DFT (PBEsol) predicts that a neutral vacancy on the Au sublattice (next to 3 Au, 3 Ge and 8 Sc) in Au3Sc4Ge in #166 (32-atom supercell, referenced to the pure elements) has a ΔEf of 1.7 eV.

DFT (PBEsol) predicts that a neutral Mg-on-Si antisite in MgLaCu2Si2 in C2/m (24-atom cell, from the pure elements) (remark: doubtful: it relaxed to a cell whose proportions differ from the given one's by over 8%) has a ΔEf of 1.5 eV.

DFT-LDA gives neutral interstitial Mn in SnMn2S6 in #12 (27-atom supercell, referenced to the pure elements) (remark: doubtful: it includes the strain energy of another functional's geometry) a ΔEf of -0.8 eV.

LAK gives a neutral vacancy on the Al sublattice (next to 6 Al, 2 Mo, 2 Nb and 2 Ti) in Al5MoNbTi in #123 (32-atom supercell, referenced to the pure elements) (remark: doubtful: it includes the strain energy of another functional's geometry) a ΔEf of 2.1 eV.

PET-MAD-S 1.6 (machine-learned potential) gives a neutral vacancy on the Si sublattice (site 1 of 2) in Pt2GeSi in #26 (32-atom supercell, referenced to the pure elements) a ΔEf of 1.3 eV.

DFT (PBEsol) predicts that a neutral O interstitial in CaRhNiSi2 in I-4m2 (25-atom cell, from the pure elements) has a ΔEf of -1.9 eV.

HSE06+D3(BJ) gives a neutral Se-on-Te antisite defect (3-fold site) in Te2Se in #160 (48-atom supercell, Te-rich conditions) (remark: doubtful: it includes the strain energy of another functional's geometry) a ΔEf of -0.2 eV.

MACE-MPA-0 (machine-learned potential) predicts that a neutral Si-on-Fe antisite defect in Co3FeSi4 in #146 (32-atom supercell, referenced to the pure elements) has a ΔEf of 3.0 eV.

r2SCAN meta-GGA gives neutral H at an interstitial site in SrTeO4 in #88 (24-atom supercell, referenced to the pure elements) a ΔEf of 0.4 eV.

PET-OMAD-S+D3(BJ) (machine-learned potential) gives a neutral As-on-In antisite defect (site 3 of 5) in AlIn5As6 in #6 (24-atom supercell, referenced to the pure elements) a ΔEf of 1.6 eV.

DFT (PBEsol) predicts that neutral interstitial O in BiRh2Ba3O9 in #164 (30-atom supercell, referenced to the pure elements) (remark: doubtful) has a ΔEf of 0.8 eV.

HSE06 hybrid DFT gives neutral C at an interstitial site in Rh3Ti4 in #148 (28-atom supercell, Rh-rich conditions) (remark: doubtful: it includes the strain energy of another functional's geometry) a ΔEf of -0.7 eV.